Compound & Symmetry & Case & Functional & Remark & Result \\
\hline
bare (111) surface of cubic bixbyite In2O3 & - & surface In atom (bonded to 4 O, and to O of the adsorbate; 0.9 Å below the adsorbate-free surface's top heavy atom) beside adsorbed atomic O, at a coverage of 0.56/nm² & r2SCAN on r2SCAN+rVV10 geometries & a bond of the surface opens & In Bader charge (ground state) 1.86 e; Q_Bader of In (final state, incl. core-hole charge) 2.29 e \\
zinc-blende InP & F-43m & Sn on In's site next to a vacancy of P, charge +2, atom: In with 3 P at 2.50 to 2.51 Å, 2.9 Å from the defect & r2SCAN meta-GGA & - & net Bader charge on In in the ground state 0.76 e; change in In Bader charge relative to the perfect crystal -0.06 e \\
AlTiN2 & I41/amd & In diffusing by the vacancy mechanism, ordered alloy, substitutional on the N site, paired with a N vacancy & r2SCAN meta-GGA & - & indium Bader net charge in the minimum-energy state -1.77 e; m_In, lowest-energy state 0.01 μ_B; defect relaxation volume in the ground state 22.6 Å^3; shortest In-Al distance in the lowest-energy state 2.27 angstrom; shortest In-Ti distance in the lowest-energy state 2.38 angstrom; shortest In-N distance in the lowest-energy state 2.82 angstrom \\
molybdenum monophosphide & P-6m2 & In diffusing by the vacancy mechanism, on the P sublattice, in a pair with one P vacancy & r2SCAN meta-GGA & - & indium Bader net charge in the minimum-energy state 0.08 e; m_In, lowest-energy state 0 μ_B; defect relaxation volume in the ground state 4.1 Å^3; shortest In-Mo distance in the lowest-energy state 2.62 angstrom; shortest In-P distance in the lowest-energy state 3.12 angstrom \\
In interstitial in a-W39Si23N38 & - & relaxed from the largest voids, site-averaged & r2SCAN meta-GGA & a learned potential made the glass & Bader partial charge of indium at the transition state of the lowest-activation-energy hop 0.77 e; In Bader volume in the transition state for the lowest-barrier migration hop 16.6 Å^3; magnetic moment of In at the saddle point of the lowest-barrier hop 0 μ_B; NN distance of In (saddle point, lowest-barrier hop) 2.15 angstrom \\
β-Ga2O3 & C2/m & In on Ga's site next to Li on Ga's site, charge -2, on the Ga site with 6 O at 1.94 to 2.07 Å, atom: In with 6 O at 2.10 to 2.22 Å, part of the defect & r2SCAN meta-GGA & - & net Bader charge on In in the ground state 1.97 e \\
tantalum heminitride & P-31m & In diffusing by the vacancy mechanism, on the Ta sublattice, in a pair with one Ta vacancy & r2SCAN meta-GGA & - & indium Bader net charge in the minimum-energy state 0.36 e; m_In, lowest-energy state 0 μ_B; defect relaxation volume in the ground state -0.2 Å^3; shortest In-N distance in the lowest-energy state 2.33 angstrom; shortest In-Ta distance in the lowest-energy state 2.89 angstrom \\